compound; space group; system; theory; remark; work function φ [eV]
SnCuS2; P4mm, No. 99; freestanding sheet, 3 layers; rev-vdW-DF2; doubtful; 4.37
TiSi(010); Cmmm, No. 65; 22.7 Å film; DFT-PBE; -; 3.60
HfPd2; -; film with its surfaces parallel to the (110) planes, about 10 Å thick, with Zn for the outermost Pd; DFT-PBE; -; 4.14
IrS2; Pa-3; (001) surface, 11.3 Å film; DFT-PBE; -; 5.03
AuGaAl; F-43m; (110) surface, 8.6 Å film; DFT-PBE; -; 4.57
LaNi2Si2(100); I4/mmm, No. 139; 6.1 Å film; DFT (r2SCAN); -; 3.78
TaAsP(100); C2/m, No. 12; 8.0 Å film; DFT-PBE; -; 4.91
BaSrCa8(110); P4/m, No. 83; 6.2 Å film; DFT-PBEsol; -; 2.74
ZrTi; P-3m1; (10-10) surface, 5.3 Å film; DFT-PBE; -; 3.80
BaPb3; R-3m; (0001) surface, 5.7 Å film; DFT-PBE; -; 2.24
Ta2VC3(110); I4/mmm, No. 139; 6.5 Å film; DFT-PBEsol; -; 3.72
WRuO4; -; film with its surfaces parallel to the (100) planes, about 10 Å thick ({110} on the underlying tetragonal axes), with Se for the outermost O; DFT-PBE; -; 4.61